DFT results

- Hf_W–H_ad defect pair in a free-standing trigonal-prismatic (2H) WSe$_2$ monolayer: HSE (remark: the same atoms are lower as another defect; not checked against measurements) formation energy when neutral (from hcp Hf, H2 gas and bcc W) -0.31 eV
- Hf substitutional at the Zr site of freestanding single-layer 1T-ZrS$_2$: rev-vdW-DF2 (remark: a lower bound, as the guest's own compounds aren't counted; not checked against measurements) Zr-rich formation energy for charge state q = 0, with hafnium supplied from its hcp metal -0.01 eV, S-rich formation energy for charge state q = 0, with hafnium supplied from its hcp metal -4.71 eV
- Bi substitutional at the In site of freestanding single-layer InSe: rev-vdW-DF2 (remark: not checked against measurements) E$_f$ (q = 0) vs. solid Bi and solid In 1.35 eV
- magnesium ad-atom on a free-standing single sheet of hexagonal BN: HSE (remark: lacks dispersion, which matters here; not checked against measurements) neutral formation energy referenced to hcp Mg 1.50 eV
- O substitutional at the Se site of freestanding single-layer 1T-ZrSe$_2$: rev-vdW-DF2 (remark: a lower bound, as the guest's own compounds aren't counted; not checked against measurements) neutral defect formation energy (Zr-rich, O from O$_2$ gas) -4.83 eV, neutral defect formation energy (Se-rich, O from O$_2$ gas) -2.89 eV
- a vacancy of Se in free-standing monolayer MoSSe (Janus 2H): HSE (remark: not checked against measurements) ΔE$_f$ (q = 0, solid Se reference) 2.55 eV
- Mo-substitutional Cu in freestanding ML 2H-MoSe$_2$: HSE (remark: a lower bound, as the guest's own compounds aren't counted; not checked against measurements) E^f(q = 0) at the Mo-rich limit, Cu chemical potential set by bulk fcc Cu 5.17 eV, E^f(q = 0) at the Se-rich limit, Cu chemical potential set by bulk fcc Cu 2.86 eV
- N on S's site in free-standing monolayer MoS2 (2H) under 2% biaxial compression: r2SCAN+rVV10 (remark: a lower bound, as the guest's own compounds aren't counted; not checked against measurements) neutral defect formation energy (Mo-rich, N from N$_2$ gas) 0.38 eV, neutral defect formation energy (S-rich, N from N$_2$ gas) 1.75 eV
- As substitutional at the S site of freestanding single-layer 1T-HfS$_2$: HSE (remark: a lower bound, as the guest's own compounds aren't counted; not checked against measurements) formation energy of the neutral defect (Hf-rich, As from solid As) 0.55 eV, formation energy of the neutral defect (S-rich, As from solid As) 3.21 eV
- S-site CH substitutional in a freestanding trigonal-prismatic (2H) WS$_2$ monolayer: rev-vdW-DF2 (remark: a carrier spreads over the cell; not checked against measurements) formation energy when neutral (from graphite, H2 gas and α-S) 2.48 eV
- free-standing GaS monolayer with an S adatom: rev-vdW-DF2 (remark: the same atoms are lower as another defect; not checked against measurements) formation energy of the neutral defect relative to α-S 1.42 eV, E^f(q = 0) at the Ga-rich limit 2.70 eV, E^f(q = 0) at the S-rich limit 1.42 eV
- Ti_i (intralayer) in free-standing monolayer 1T-PtSe$_2$: rev-vdW-DF2 (remark: not checked against measurements) neutral formation energy referenced to hcp Ti -0.72 eV
- O on an inner site of N in free-standing monolayer MoSi2N4: r2SCAN+rVV10 (remark: depends on the cell's size; not checked against measurements) formation energy when neutral (from O2 gas and N2 gas) -0.59 eV
- W-substitutional Zr in freestanding ML 2H-WTe$_2$: HSE (remark: not checked against measurements) E^f[D^0] with hcp Zr and bcc W as reservoirs -1.61 eV
- S adsorbed on free-standing monolayer 1T-SnS$_2$: r2SCAN+rVV10 (remark: not checked against measurements) formation energy of the neutral defect relative to α-S 0.95 eV, E^f(q = 0) at the Sn-rich limit 1.64 eV, E^f(q = 0) at the S-rich limit 0.95 eV
- Mo-substitutional P in freestanding ML 2H-MoTe$_2$: rev-vdW-DF2 (remark: a lower bound, as the guest's own compounds aren't counted; not checked against measurements) neutral formation energy, Mo-rich, with P from black P 2.94 eV, neutral formation energy, Te-rich, with P from black P 2.41 eV
- C_S point defect in 1L Janus WSSe (2H), free-standing: HSE (remark: not checked against measurements) formation energy when neutral (from graphite and α-S) 3.93 eV
- Cl on Sb's site in free-standing monolayer antimonene (buckled honeycomb): rev-vdW-DF2 (remark: depends on the cell's size; the same atoms are lower as another defect; not checked against measurements) formation enthalpy of the neutral defect with respect to Cl$_2$(g) and Sb(s) -0.37 eV, formation energy when neutral (with Sb from the monolayer itself and the rest from the elements) -0.17 eV
- In on Sn's site in free-standing monolayer SnSe (puckered): r2SCAN+rVV10 (remark: not checked against measurements) E$_f$ (q = 0) vs. solid In and α-Sn 0.27 eV
- C on Se's site in free-standing monolayer GeSe (puckered): HSE (remark: not checked against measurements) formation energy when neutral (from graphite and solid Se) 4.04 eV
- Ga at the Ge site of monolayer GeS in its puckered, phosphorene-type phase (free-standing): HSE (remark: not checked against measurements) formation energy when neutral (from solid Ga and diamond-structure Ge) 0.10 eV
- an adatom of O on free-standing monolayer SnO: rev-vdW-DF2 (remark: not checked against measurements) uncharged-defect formation energy (μ from O$_2$ gas) -1.05 eV, E^f(q = 0) at the Sn-rich limit 1.57 eV, E^f(q = 0) at the O-rich limit -1.05 eV
- H replacing one Se atom in isolated 1L pentagonal PdSe$_2$: HSE (remark: a hybrid suits the metal reservoir poorly; not checked against measurements) formation enthalpy of the neutral defect with respect to H$_2$(g) and Se(s) 2.31 eV